Formula; Symmetry; Functional; Result
Au2CdSn; #11; r2SCAN meta-GGA; "density 12.22 g/cm3; E_compound − E_competing phases 36 meV atom⁻¹; cohesive energy E_c 2.93 eV/atom; Fermi-level density of states 0.33 per eV per atom"
AgMgGaTe3; #8; r2SCAN+rVV10; "density 5.17 g/cm3; E_compound − E_competing phases 31 meV atom⁻¹; cohesive energy E_c 3.10 eV/atom"